Compound & Case & Method & Bader charge of V (average) [e] & Bader charge of Zr (average) [e] & Bader charge of O (average) [e] & Bader charge of N (average) [e] \\
\hline
polar orthorhombic (Pca21) ZrO2 with V on 6.25% of the cation sites and N on 3.12% of the anion sites & stress-free, one quasi-random Zr30V2O62N2 cell & r²SCAN+rVV10 & 2.19 & 2.69 & -1.33 & -1.18 \\